| crystal | symmetry | case | method | remark | ordinary Hall coefficient R0 at 295 K in a weak field parallel to a (negative for electron-like carriers) [×10⁻¹⁰ m³/C] | ordinary low-field Hall coefficient RH for B ∥ b at 295 K (negative for electrons) [×10⁻¹⁰ m³/C] | low-field ordinary RH (295 K, H ∥ c) [×10⁻¹⁰ m³/C] | ordinary RH at 295 K (low-field limit, directional average, negative if electron-like) [×10⁻¹⁰ m³/C] |
|---|---|---|---|---|---|---|---|---|
| BaPb | Cmcm | r²SCAN geometry, c < a < b setting | r²SCAN + Boltzmann transport with a constant mean free path | this method missed its lab check; a component's sign depends on the scattering that is assumed; so anisotropic that a polycrystal's value can lie far from the mean | -43.9 | 9.47 | -37.9 | -24.1 |